At the PBEsol level, monoclinic Si2GeS6 in C2, #5 shows a ΔH_mix relative to SiS2 (P3221) and GeS2 (P3221) of -2.012 meV atom⁻¹.
At the r2SCAN level, monoclinic SiGe2S6 in C2, #5 (remark: doubtful: it includes the strain energy of another functional's geometry) shows a ΔH_mix relative to SiS2 (P3221) and GeS2 (P3221) of -0.976 meV atom⁻¹.